Calculated properties

Crystal, System, Theory, Remark, Segregation energy from the sixth atomic layer to the fourth atomic layer (negative if favourable) [eV]
H-covered AlN(0001), "neutral P atom on N's site, H on three top atoms in four, 1.00 nm² cell", RPBE//r²SCAN+rVV10, r2SCAN+rVV10 missed its lab check, -0.54